Calculated properties

| compound | symmetry | system | functional | remark | result | lab value |
|---|---|---|---|---|---|---|
| rutile GeO2 | P42/mnm | (101) surface, 9.7 Å film | r²SCAN | - | electron affinity (EA) 5.1 eV | - |
| ordered In0.8Ga0.2Sb0.4As0.6 | No. 8 | - | PBEsol | - | ΔE_mix vs. Imm2 In4GaAs5 and Imm2 In4GaSb5 20.12 meV atom⁻¹ | - |
| Ru2NiAl3 | No. 65 | (100)-oriented surface, 4.1 Å slab | MACE-MPA-0 (machine-learned potential) | - | surface energy σ 2.2 J/m² | - |
| Ga13C2 | No. 166 | - | PET-MAD-S 1.6 (machine-learned potential) | - | formation enthalpy 0.1 eV atom⁻¹ | - |
| Ti2Mo2C3 | No. 160 | neutral Mo on the Ti site (site 2 of 2), 28-site supercell | LDA | - | average DOS within approximately ±0.4 eV of the Fermi level 0.492 states/eV per atom | - |
| Al | Fm-3m | - | r2SCAN+D4 | - | average DOS within approximately ±0.2 eV of the Fermi level 0.357 states/eV per atom; average band velocity magnitude at EF 14.90 10⁵ m/s | - |
| Zr2In2CN3 | No. 123 | - | PET-OMat-S (machine-learned potential) | doubtful: the cell and its end members may not have kept one structure | ΔE_mix vs. Pm-3m In4CN3 and Pm-3m Zr4CN3 82.31 meV atom⁻¹ | - |
| Cr3Si (trichromium silicide) | No. 223 | - | revPBE+SOC | - | average DOS within approximately ±0.4 eV of the Fermi level 0.708 states/eV per atom | - |
| Cd4S2SeTe | Pm | neutral Cd-on-Te antisite, 32-atom cell, from the pure elements | SCAN | doubtful: it includes the strain energy of another functional's geometry | formation enthalpy 2.6 eV | - |
| In2O3 | Pbcn | (100) surface, 8.0 Å film | PBEsol | - | calculated direct band gap 1.208 eV | bulk In2O3 (cubic, Ia-3): band gap 2.8 eV (direct) |
| ordered Hf0.5Ti0.5SSe | No. 6 | Bi atom occupying a Se lattice site (next to 1 Hf and 2 Ti), on 1 of 8 sublattice sites | PBEsol | doubtful: it includes the strain energy of another functional's geometry | substitutional energy 2.0 eV | - |
| YAlO3 (yttrium orthoaluminate) | No. 167 | (11-20)-oriented surface, 10.6 Å slab | RPBE | - | electron affinity (EA) 2.1 eV | - |